Calculated properties

We ran r2SCAN+rVV10 on monoclinic BaAsSe3 [No. 14] (at 600 kelvin) and found that its median mean free path (MFP) of heat-conducting phonons is 13 nm, its median group velocity of heat-carrying phonons is 1.5 km s⁻¹ and its median relaxation time of heat-carrying phonons is 7.0 ps.